DFT results

CoSi (space group P213), B20 structure, in tension along [100], other stresses relaxed; DFT (PBEsol); σ_true (tension, ε = 15%) 22.1 GPa; σ_true (tension, ε = 17.5%) 23.4 GPa; σ_true (tension, ε = 20%) 24.5 GPa; σ_true (tension, ε = 22.5%) 25.2 GPa; σ_true (tension, ε = 25%) 25.4 GPa; σ_true (tension, ε = 27.5%) 25.0 GPa